PBEsol run on cobalt (P6_3/mmc, no. 194), substrate-free layer, 3.96 nm thick, parallel to the (0001) plane, 20-atomic-layer-thick film finished: largest atomic moment, m_max = 1.69 Bohr magnetons, minimum local magnetic moment (negative if antiparallel to the largest) = 1.56 Bohr magnetons, sum of local magnetic moments per 20-atom cell = 31.58 Bohr magnetons
r2SCAN run on IrAl3 (P63/mmc), cleavage on the (01-12) plane, Na3As-type structure, cut between atomic planes 0.89 Å apart, with Ir and Al outermost on both sides finished: largest magnetic moment on any atom after rigid separation by 1.9 Å = 0.04 Bohr magnetons, largest magnetic moment on any atom after rigid separation by 2.6 Å = 0.05 Bohr magnetons, largest magnetic moment on any atom after rigid separation by 3.6 Å = 0.06 Bohr magnetons, max. atomic magnetic moment (rigid cleavage, fully separated) = 0.07 Bohr magnetons